Simulation summary

the learned potential PET-OMATPES, at its own relaxed structure and not DFT's gives Rb2Mn3As2O9 [No. 164] a MLIP-relaxed volume of 15.29 Å³ per atom, a ΔEf (MLIP-only relaxation) of -1.741 eV/atom and a MLIP E_hull (MLIP-relaxed structure) of 134 meV/atom.
the learned potential PET-MAD, at its own relaxed structure and not DFT's gives Cs6Bi2F [Fm-3m] a MLIP-relaxed volume of 46.72 Å³ per atom, a ΔEf (MLIP-only relaxation) of -0.986 eV/atom and a MLIP E_hull (MLIP-relaxed structure) of 55 meV/atom.
a learned potential, which relaxed it where DFT didn't gives potassium palladium oxide (K3PdO3) [No. 2] a MLIP-relaxed volume of 17.57 Å³ per atom, a ΔEf (MLIP-only relaxation) of -1.158 eV/atom and a MLIP E_hull (MLIP-relaxed structure) of 65 meV/atom.
a learned potential, which relaxed it where DFT didn't predicts that lithium calcium vanadium oxide (LiCaVO4) [No. 46] has a MLIP-relaxed volume of 12.08 Å³ per atom, a ΔEf (MLIP-only relaxation) of -2.810 eV/atom and a MLIP E_hull (MLIP-relaxed structure) of 22 meV/atom.
a learned potential, which relaxed it where DFT didn't gives titanium fluoride (TiF3) [No. 214] a MLIP-relaxed volume of 21.80 Å³ per atom, a ΔEf (MLIP-only relaxation) of -3.417 eV/atom and a MLIP E_hull (MLIP-relaxed structure) of 156 meV/atom.
the learned potential PET-OMATPES, at its own relaxed structure and not DFT's predicts that Ni2Mo5Se13 [P-6m2] has a MLIP-relaxed volume of 20.92 Å³ per atom, a ΔEf (MLIP-only relaxation) of -0.608 eV/atom and a MLIP E_hull (MLIP-relaxed structure) of 41 meV/atom.
the learned potential PET-MAD, at its own relaxed structure and not DFT's predicts that lithium thallium sulfide (Li5TlS4) [No. 166] has a MLIP-relaxed volume of 17.52 Å³ per atom, a ΔEf (MLIP-only relaxation) of -1.161 eV/atom and a MLIP E_hull (MLIP-relaxed structure) of 55 meV/atom.
the learned potential PET-OMATPES, at its own relaxed structure and not DFT's predicts that GdReO4I2 [No. 20] has a MLIP-relaxed volume of 24.32 Å³ per atom, a ΔEf (MLIP-only relaxation) of -1.913 eV/atom and a MLIP E_hull (MLIP-relaxed structure) of 18 meV/atom.